Computed values

crystal & case & method & remark & e²Qq/h (¹⁴N) [MHz] & site spin magnetisation (Voronoi-cell integration) [electrons] \\
\hline
h-BN & Al-N pair (AlB–NB), at the measured lattice, charge -1, spin 1/2, about C1 symmetry, nucleus: N with 3 B at 1.43 to 1.48 Å, 1.48 Å from the atom with the most spin, the higher in isotropic coupling's size of 2 such & r2SCAN on HSE06 geometries & this charge is never the stable one; a lower, rearranged state exists & -0.53 & 0.044 \\